DFT results

formula; symmetry; case; method; result; experimental value
TiTaRe2Mo2; Imm2; at 20 GPa; r²SCAN; "unit-cell parameter a 5.033 Å; lattice constant b 5.133 Å; cell parameter along the c axis 7.189 Å; calculated density 14.18 g cm⁻³; mean nearest-neighbour distance 2.674 Å; minimum distance from Mo to its nearest neighbors 2.516 Å"; -
layered LiNiO2; -; at 8 GPa; r²SCAN; "unit-cell parameter a 2.819 Å; cell parameter along the c axis 13.73 Å; calculated density 5.146 g cm⁻³; mean nearest-neighbour distance 1.963 Å; minimum distance from O to its nearest neighbors 1.935 Å; longest O bond length in the first coordination shell 2.047 Å"; "LiNiO2 (rhombohedral CsCl2I type, R-3m) at ambient pressure: density = 4.81 g/cm³; LiNiO2 (α-NaFeO2 type, R-3m) at ambient pressure: a = 2.878, c = 14.19 Å"